Simulation summary

monoclinic Rb₃Sn₂(SO₄)₂Cl₃ (space group C2/m, #12) | DFT (r2SCAN) | nearest neighbours (S–O): 1.46 Å | nearest neighbours (Sn–O): 2.23 Å | nearest neighbours (Sn–Cl): 2.52 Å | nearest neighbours (Rb–O): 2.89 Å
pseudowollastonite-type BaGeO₃ | DFT (r2SCAN) | nearest neighbours (Ge–O): 1.72 Å | nearest neighbours (Ba–O): 2.64 Å
monoclinic PdSe₂ (space group P2₁/c, #14) | r2SCAN+rVV10 | nearest neighbours (Se–Se): 2.40 Å | nearest neighbours (Pd–Se): 2.45 Å
monoclinic Ag₃RhF₆ (space group C2/m, #12) | DFT (r2SCAN) | nearest neighbours (Rh–F): 1.98 Å | nearest neighbours (Ag–F): 2.29 Å
HgIn2S4 (space group Fd-3m) | DFT (r2SCAN) | nearest neighbours (Hg–S): 2.56 Å | nearest neighbours (In–S): 2.63 Å
rhombohedral GdBiO₃ (space group R3̄, #148) | DFT (r2SCAN) | nearest neighbours (Bi–O): 2.22 Å | nearest neighbours (Gd–O): 2.27 Å
tetragonal Rb₂MnBr₄ (space group I4/mmm, #139) | r2SCAN+U+rVV10 | nearest neighbours (Mn–Br): 2.65 Å | nearest neighbours (Rb–Br): 3.37 Å
tetragonal Ba₂SrSn₂O₇ (space group I4/mmm, #139) | DFT (r2SCAN) | nearest neighbours (Sn–O): 2.03 Å | nearest neighbours (Ba–O): 2.66 Å | nearest neighbours (Sr–O): 2.85 Å
tetragonal Sr₂NbO₄ (space group I4/mmm, #139) | DFT (r2SCAN) | nearest neighbours (Nb–O): 2.00 Å | nearest neighbours (Sr–O): 2.42 Å
hexagonal Ca₂NI (space group P6₃/mmc, #194) | DFT (r2SCAN) | nearest neighbours (Ca–N): 2.50 Å | nearest neighbours (Ca–I): 3.28 Å
hexagonal LaZn₃P₃ (space group P6₃/mmc, #194) | DFT (r2SCAN) | nearest neighbours (Zn–P): 2.34 Å | nearest neighbours (La–P): 2.96 Å
trigonal Sr₃Ga₃Ge₂SbO₁₄ (space group P321, #150) | DFT (r2SCAN) | nearest neighbours (Ge–O): 1.72 Å | nearest neighbours (Ga–O): 1.83 Å | nearest neighbours (Sb–O): 1.99 Å | nearest neighbours (Sr–O): 2.53 Å
cubic BaSnO₃ (space group Pm3̄m, #221) | DFT (r2SCAN) | nearest neighbours (Sn–O): 2.07 Å | nearest neighbours (Ba–O): 2.92 Å
monoclinic KInO (space group C2/m, #12) | r2SCAN+rVV10 | nearest neighbours (In–O): 2.21 Å | nearest neighbours (K–O): 2.72 Å
monoclinic Na₂Fe(SO₄)F₃ (space group P2₁/m, #11) | r2SCAN+U | nearest neighbours (S–O): 1.45 Å | nearest neighbours (Fe–F): 1.91 Å | nearest neighbours (Na–F): 2.26 Å
otavite (CdCO3) (space group R-3c) | DFT (r2SCAN) | nearest neighbours (C–O): 1.29 Å | nearest neighbours (Cd–O): 2.30 Å
cubic SnSe₂ (space group Fd3̄m, #227) | r2SCAN+rVV10 | nearest neighbours (Sn–Se): 2.71 Å
R-Nb2O5 (space group C2/m) | DFT (r2SCAN) | nearest neighbours (Nb–O): 1.77 Å
Cr3C2 (space group Cmcm) | DFT (r2SCAN) | nearest neighbours (Cr–C): 1.94 Å
monoclinic FeSn₂(BO₃)₂ (space group C2/m, #12) | r2SCAN+U+rVV10 | nearest neighbours (B–O): 1.37 Å | nearest neighbours (Fe–O): 2.06 Å | nearest neighbours (Sn–O): 2.15 Å
tetragonal CsNaTe (space group P4/nmm, #129) | r2SCAN+rVV10 | nearest neighbours (Na–Te): 3.14 Å | nearest neighbours (Cs–Te): 3.87 Å
triclinic CeB₂O₄Cl (space group P1̄, #2) | r2SCAN+U | nearest neighbours (B–O): 1.33 Å | nearest neighbours (Ce–O): 2.38 Å | nearest neighbours (B–Cl): 2.83 Å
orthorhombic Ca₂Cu₂O₅ (space group Pna2₁, #33) | DFT (r2SCAN) | nearest neighbours (Cu–O): 1.81 Å | nearest neighbours (Ca–O): 2.25 Å
rhombohedral Ag₃MoO₃F₃ (space group R3, #146) | DFT (r2SCAN) | nearest neighbours (Mo–O): 1.77 Å | nearest neighbours (Mo–F): 2.09 Å | nearest neighbours (Ag–O): 2.31 Å | nearest neighbours (Ag–F): 2.37 Å